Simulation summary

AlCl7KP (#146)
functional: GGA-PBE
energy of formation: -1.4 eV per atom

CoCs3O4 (#121)
functional: r²SCAN+U
energy of formation: -1.3 eV per atom

Pt3SiY2 (#4)
functional: r²SCAN
energy of formation: -1.3 eV per atom

AgAuCl6Rb2 (#139)
functional: HSEsol
energy of formation: -1.1 eV per atom

B2LaRe2 (#139)
functional: r²SCAN
energy of formation: -0.3 eV per atom

layered perovskite O4Sr2V
functional: r²SCAN+U+rVV10
energy of formation: -3.0 eV per atom

B4NaNb (#65)
functional: GGA-PBE
energy of formation: 0.0 eV per atom

Lu2Zn17 (#166)
functional: GGA-PBE
energy of formation: -0.2 eV per atom

BaCu2O2 (#141)
functional: r²SCANh
energy of formation: -1.5 eV per atom

InLiP2Sr (#14)
functional: GGA-PBE
energy of formation: -0.8 eV per atom

AsCoO4 (#14), spin-unpolarized
functional: r²SCAN+U
energy of formation: -1.3 eV per atom

HoLi3O3 (#167)
functional: r²SCAN
energy of formation: -2.5 eV per atom